Calculated properties

Task: estimate the revTPSS result for CN2NbTa2 (Ima2) (remark: doubtful: it includes the strain energy of another functional's geometry).
Answer: formation energy -0.90 eV/atom

Q: What does PET-MAD-S 1.6 (machine-learned potential) give for AsB2N (P-6m2) (remark: doubtful: it includes the strain energy of another functional's geometry)?
A: The formation energy is 0.63 eV/atom.

Q: What does PBEsol give for YNbFe4 (F-43m)?
A: The formation energy is -0.08 eV/atom.

Task: estimate the LDA result for KLaO6Ti2 (Pmm2).
Answer: formation energy -3.50 eV/atom

Q: What does RPBE give for delta-I3PbRb (remark: doubtful: it includes the strain energy of another functional's geometry)?
A: The formation energy is -1.00 eV/atom.

Task: estimate the PBEsol result for alpha-cristobalite SiO2 (P41212).
Answer: formation energy -2.87 eV/atom
As measured, it has a formation enthalpy of -909.5 kJ/mol (α-cristobalite, 298 K).

Task: estimate the rVV10 result for WZrS2Te2 (P-6m2).
Answer: formation energy -0.60 eV/atom

Task: estimate the PBEsol result for GeO4Zr (P21) (remark: doubtful: it includes the strain energy of another functional's geometry).
Answer: formation energy -2.55 eV/atom

Q: What does PBE give for Si8V3Zr (C222) (remark: doubtful: it includes the strain energy of another functional's geometry)?
A: The formation energy is -0.42 eV/atom.

Task: estimate the PBE result for CdGe2Li2Sn (R3m).
Answer: formation energy -0.16 eV/atom

Q: What does rSCAN give for Ba2O6PbZr (P4/mmm) (remark: doubtful: it includes the strain energy of another functional's geometry)?
A: The formation energy is -2.80 eV/atom.

Task: estimate the LDA result for AuNi3 (Pmmm).
Answer: formation energy 0.09 eV/atom

Q: What does MACE-MPA-0 (machine-learned potential) give for Ge2NiPt5Si (Pm)?
A: The formation energy is -0.45 eV/atom.

Q: What does PBEsol give for HfN2Ti (C2/m)?
A: The formation energy is -1.87 eV/atom.

Q: What does PBE give for BaCaGe2MgO8Sr (P3m1)?
A: The formation energy is -2.45 eV/atom.

Task: estimate the PET-MAD-S 1.6 (machine-learned potential) result for NbP (F-43m).
Answer: formation energy -0.18 eV/atom

Q: What does PBE give for Si4TaTi (Amm2)?
A: The formation energy is -0.42 eV/atom.

Q: What does r²SCAN+D3(BJ) give for NbS4Sn (P-3m1)?
A: The formation energy is -0.87 eV/atom.

Q: What does PBEsol give for AlTe4V (I-4)?
A: The formation energy is -0.08 eV/atom.

Q: What does PET-OMat-S (machine-learned potential) give for Ni2SeTe (P-3m1)?
A: The formation energy is -0.19 eV/atom.

Task: estimate the LAK result for Ru4Co3Ni (P4/mmm) (remark: doubtful: it includes the strain energy of another functional's geometry).
Answer: formation energy 0.12 eV/atom

Task: estimate the PBEsol result for V2SeS (Imm2).
Answer: formation energy -0.78 eV/atom

Task: estimate the r²SCAN result for Hf2O8TiZr (C222) (remark: doubtful: it includes the strain energy of another functional's geometry).
Answer: formation energy -3.71 eV/atom

Q: What does PBE give for Co4TaW (F-43m) (in the ferromagnetic phase)?
A: The formation energy is -0.09 eV/atom.

Q: What does PBE+D3(BJ) give for Mo2S3Se (P-6m2) (P-6m2 order with 20% unlike pairs)?
A: The formation energy is -0.93 eV/atom.

Task: estimate the PBEsol result for ClNbP (P-6m2) (remark: doubtful: it includes the strain energy of another functional's geometry).
Answer: formation energy -0.64 eV/atom

Q: What does PBEsol give for C3Ge5 (P-43m)?
A: The formation energy is 0.60 eV/atom.

Task: estimate the PBEsol result for SnSi2O6 (C222).
Answer: formation energy -2.35 eV/atom

Task: estimate the PET-OMAD-S (machine-learned potential) result for Ta2Te (P4/nmm) (remark: doubtful: it includes the strain energy of another functional's geometry).
Answer: formation energy -0.23 eV/atom

Task: estimate the MACE-MPA-0 (machine-learned potential) result for CoRu2 (P-3m1).
Answer: formation energy 0.17 eV/atom

Task: estimate the PBEsol result for O3S3W2 (Cmmm).
Answer: formation energy -1.09 eV/atom

Task: estimate the r²SCAN result for NbNiCu2 (F-43m).
Answer: formation energy 0.02 eV/atom